DFT-PBEsol predicts that the (110) facet of MnRhTe in F-43m, #216 (10.7 Å film) has a surface formation energy of 1.07 J m⁻². DFT-r2SCAN predicts that the (110) surface of W2Rh3Zn in P4/mmm (5.9 Å film) has a surface formation energy of 2.84 J m⁻². PET-OMat-S (machine-learned potential) gives the (001) facet of CoGa2 in Cmcm, #63 (22.4 Å film) a surface formation energy of 1.22 J m⁻². DFT-PBEsol gives the (100) facet of SrPt2ZnGe in I-4m2, #119 (8.7 Å film) a surface formation energy of 1.06 J m⁻². SevenNet-l3i5 (machine-learned potential) predicts that the (110) facet of Ti3Ir2Pt in P4/mmm, #123 (8.1 Å film) has a surface formation energy of 1.49 J m⁻². DFT-PBEsol gives the (100) facet of InGa4P4Sb in Imm2, #44 (7.9 Å film) a surface formation energy of 0.66 J m⁻². DFT-HSE06 predicts that the (100) surface of Ta5Co in C2/m (19.2 Å film) (remark: doubtful: it includes the strain energy of another functional's geometry) has a surface formation energy of 3.19 J m⁻². r2SCAN+rVV10 predicts that the (010) facet of LiFeAl2O6 in C2/m, #12 (8.4 Å film) (remark: not the ground state; doubtful: it includes the strain energy of another functional's geometry) has a surface formation energy of 1.66 J m⁻². DFT-r2SCAN gives the (110) facet of magnesium dioxide (MgO2) in Pa-3, #205 (6.8 Å film) a surface formation energy of 1.97 J m⁻². DFT-r2SCAN gives the (100) surface of MoNi8 in I4/mmm (3.7 Å film) (remark: doubtful: it includes the strain energy of another functional's geometry) a surface formation energy of 2.45 J m⁻². DFT-r2SCAN predicts that the (010) surface of FePt3Cu2 in Cmmm (11.7 Å film) has a surface formation energy of 2.11 J m⁻². DFT-HSE06 predicts that the (100) surface of YPd2Ga in Pnma (7.3 Å film) (remark: doubtful: it includes the strain energy of another functional's geometry) has a surface formation energy of 1.51 J m⁻². SevenNet-0 (machine-learned potential) predicts that the (001) facet of lithium superoxide (LiO2) in Pbca, #61 (11.0 Å film) has a surface formation energy of 0.36 J m⁻². DFT-HSE06 gives the (11-20) facet of La2BiTe in R-3m, #166 (9.2 Å film) (remark: doubtful: it includes the strain energy of another functional's geometry) a surface formation energy of 0.83 J m⁻². DFT-r2SCAN gives the (0001) surface of MgZrO3 in R-3 (9.4 Å film) a surface formation energy of 1.30 J m⁻². DFT-HSE06 gives the (001) facet of PdSnS in P2_13, #198 (9.2 Å film) a surface formation energy of 0.58 J m⁻².